DFT results

Calculations on PtAg3Ga4 [R3] with SevenNet-l3i5 (machine-learned potential) yield a formation energy of -0.2 eV/atom.